Calculated properties

[rev-vdW-DF2] Pt2SSeTe2 [Pm], -1% (001) biaxial strain: longest distance from S to its first shell of neighbours = 2.503 Å, strain normal to the (001) plane = 0.729 %
[r2SCAN meta-GGA] Mg3ZnCd2S3Se3 [Cm], uniaxial [010] strain of -1.5%: longest distance from S to its first shell of neighbours = 2.574 Å, mean transverse strain = 0.502 %
[r2SCAN meta-GGA] orthorhombic Ag2SO4, -3% (100) biaxial strain: longest distance from S to its first shell of neighbours = 1.482 Å, strain normal to the (100) plane = 5.399 %
[DFT (PBE)] NaCrTeS4 [P2/m], uniaxial [010] strain of -1.5%: longest distance from S to its first shell of neighbours = 2.966 Å, mean transverse strain = 0.342 %
[PBE+D3(BJ)] VW2NbS8 [Pmm2], +0.8% (010) biaxial strain: longest distance from S to its first shell of neighbours = 2.444 Å, strain normal to the (010) plane = -0.205 %
[PBE+D3(BJ)] Ta3WS8 [Imm2], +1.2% (010) biaxial strain: longest distance from S to its first shell of neighbours = 2.477 Å, strain normal to the (010) plane = -0.371 %
[DFT (PBEsol)] orthorhombic Cu2ZnSiS4: longest distance from S to its first shell of neighbours = 2.351 Å
[DFT (PBEsol)] Pb2STe [C2/m], uniaxial [001] strain of -3%: longest distance from S to its first shell of neighbours = 3.095 Å, mean transverse strain = 1.001 %
[rev-vdW-DF2] Ge4SSe2Te [Pm], uniaxial [010] strain of -0.75%: longest distance from S to its first shell of neighbours = 2.517 Å, mean transverse strain = 0.323 %
[DFT (PBE)] PbAs2S4 [Pnma], at a pressure of 8 GPa: longest distance from S to its first shell of neighbours = 2.487 Å, change in volume = -16.56 %
[DFT (PBE)] Ba2LaNbS6 [C2/m], +1.6% (001) biaxial strain: longest distance from S to its first shell of neighbours = 2.472 Å, strain normal to the (001) plane = -1.849 %
[DFT (PBEsol)] CuHg3S4 [Pmm2], -2% (010) biaxial strain: longest distance from S to its first shell of neighbours = 2.552 Å, strain normal to the (010) plane = 2.060 %
[rev-vdW-DF2] PtPdSe2S2 [P-1], uniaxial [001] strain of -2%: longest distance from S to its first shell of neighbours = 2.371 Å
[r2SCAN+D3(BJ)] MoReS4 [Pm], uniaxial [100] strain of -0.5%: longest distance from S to its first shell of neighbours = 2.444 Å, mean transverse strain = 0.139 %
[PBE+D3(BJ)] Sb2S3 [C2/m], -4.5% uniaxial strain along [100]: longest distance from S to its first shell of neighbours = 2.654 Å, mean transverse strain = 2.157 %
[DFT (PBEsol)] Hf2Sn2SeS7 [P1]: longest distance from S to its first shell of neighbours = 2.843 Å